When In2AlAs2Sb [P3m1, #156] is calculated with r²SCAN, the calculated electronic gap between occupied and empty levels is 0.000 eV. We ran LDA on Zn2STe [R3m, #160] and found that its calculated electronic gap between occupied and empty levels is 0.090 eV. When a neutral vacancy on the O sublattice (next to 6 Mg) in magnesium zinc oxide (Mg3Zn2O5) [R-3m, #166] (periodic cell with 40 atoms) is calculated with PBE0, the calculated electronic gap between occupied and empty levels is 1.989 eV. We ran r²SCAN on a neutral vacancy on the As sublattice in Li6SbAs [R-3m, #166] (periodic cell with 32 atoms) and found that its calculated electronic gap between occupied and empty levels is 0.000 eV.